Calculated properties

formula, space group, theory, resistivity rise at 300 K [% per K], resistivity at 77 K [μΩ cm], resistivity of 8nm wire along best of three axes at 300 K [μΩ cm], current weighted mean free path at 300 K [nm], Drude lifetime at 300 K [fs], electronic thermal conductivity by Wiedemann Franz at 300 K [W/(m K)]
DyRhIn5, P4/mmm, r²SCAN, 0.35, 2.8, 29, 13, 14, 52
purple gold (AuAl2), -, r²SCAN, 0.39, 0.74, 16, 18, 14, 120
Sc8CN3, R-3m, r²SCAN, 0.45, 1.6, 31, 6.2, 17, 28
PtSi, Cmcm, PBEsol + SOC, 0.37, 4.6, 37, 16, 21, 29
Cu-Al compound Cu7Al, Fm-3m, r²SCAN, 0.37, 0.52, 13, 24, 22, 210
Sc5Bi4Se (scandium bismuth selenide), I4/mmm, r²SCAN, 0.35, 12, 92, 8.2, 12, 12
Ca-Ni-Cu compound CaNiCu, Imma, r²SCAN, 0.36, 2.5, 34, 14, 25, 49
CsCl-type MgRh, Pm-3m, r²SCAN, 0.36, 0.77, 12, 18, 22, 170
YAu2Si2 (yttrium gold silicide), I4/mmm, PBEsol + SOC, 0.36, 3.5, 35, 9.5, 11, 39
Zr5Sn3N (zirconium tin nitride), P63/mcm, r²SCAN, 0.37, 13, 63, 3.7, 9.8, 9.2
Zr3InN (zirconium indium nitride), Cmcm, r²SCAN, 0.38, 4.7, 24, 5.5, 12, 22
MoPt, Pmma, PBEsol + SOC, 0.37, 3.1, 22, 4.8, 8.8, 31
TmNi4P2 (thulium nickel phosphide), P42/mnm, r²SCAN, 0.38, 5.7, 49, 3.9, 15, 16
CaIrSn2, Cmcm, PBEsol + SOC, 0.35, 5.0, 33, 8.3, 13, 27
La2Zn7In, P-4m2, r²SCAN, 0.35, 7.4, 46, 4.4, 6.4, 20
Ca-Al compound CaAl4, I4/mmm, r²SCAN, 0.37, 3.9, 34, 8.9, 9.7, 32
Zr5Sb3As, P63/mcm, r²SCAN, 0.36, 13, 66, 2.7, 6.1, 9.7
Ba-Pt-Cu compound BaPt3Cu2, P6/mmm, PBEsol + SOC, 0.35, 6.3, 59, 9.1, 18, 23
Sc3AlO (scandium aluminum oxide), Cmcm, r²SCAN, 0.39, 4.1, 24, 4.4, 12, 19
ScZr3N4 (scandium zirconium nitride), Pm-3m, r²SCAN, 0.45, 0.94, 20, 6.8, 6.5, 58
LaIrAs (lanthanum iridium arsenide), I41md, r²SCAN, 0.34, 23, 120, 2.1, 4.7, 6.6
Sc5GeS5, C2/m, r²SCAN, 0.40, 2.3, 44, 12, 21, 28
alpha-Ce, -, PBEsol + SOC, 0.34, 3.4, 27, 5.4, 14, 45
HfNi4As2 (hafnium nickel arsenide), P42/mnm, r²SCAN, 0.36, 8.0, 44, 2.9, 8.8, 15
MgPt3, Pm-3m, PBEsol + SOC, 0.35, 3.5, 28, 4.8, 8.5, 39
Zr3Cu4Ge2 (zirconium copper germanide), P-62m, r²SCAN, 0.36, 12, 100, 5.3, 14, 9.5
Zr2GaC, R-3m, r²SCAN, 0.38, 3.7, 30, 7.9, 12, 32
ThP, Fm-3m, r²SCAN, 0.36, 2.3, 24, 8.6, 11, 52
S-phase MgCuAl2, -, r²SCAN, 0.40, 0.65, 15, 21, 18, 120
Mg4Ir2GeSi, P-6m2, PBEsol + SOC, 0.38, 1.9, 18, 14, 16, 56
YbPdH3 (ytterbium palladium hydride), Pm-3m, r²SCAN, 0.65, 0.54, 13, 21, 30, 86
pyrite-type PtBi2, Pa-3, r²SCAN, 0.34, 4.8, 65, 16, 19, 33